DFT results

rev-vdW-DF2 gives BaAs₂O₄ (No. 166) an average volume per atom of 17.0 Å3/atom.